{"compound": "clean tungsten (110) surface", "system": "reaction Hf(NMe2)4 → C8H23HfN4* + H* (by C-H scission; Hf(NMe2)4 = tetrakis(dimethylamido)hafnium) at a full inhibitor layer of isopropanol (bound by iPrOH → C3H7O* + ½ H2; 4.0 per nm²), 1.48 nm² cell, gas at 10 Pa", "method": "transition-state theory on optB88-vdW//r²SCAN+rVV10", "remark": "not checked against measurements; with estimated vibrations", "Arrhenius activation energy of the reaction from the adsorbed state (250 °C) [eV]": 1.45, "log10 of the rate constant of the reaction from the adsorbed state in s⁻¹ (250 °C)": -5.5, "log10 of the reaction probability per collision (250 °C)": -17.1}